InGa3AlN5 (R3m), +0.8% biaxial strain in the (0001) plane by DFT (PBEsol) (remark: without LO-TO splitting) => highest Γ-point phonon frequency 756 cm-1
ordered Mo0.5W0.5Ge2 (Cmmm), under an applied pressure of 3 GPa by DFT (r2SCAN) (remark: without LO-TO splitting) => highest Γ-point phonon frequency 275 cm-1
Rh3IrYCa (R3m), under +2.4% shear between [0001] and [1-100] by DFT (PBEsol) (remark: without LO-TO splitting) => highest Γ-point phonon frequency 265 cm-1
ZnAuHf4 (Cmmm) by hybrid DFT (HSE06) (remark: without LO-TO splitting) => highest Γ-point phonon frequency 167 cm-1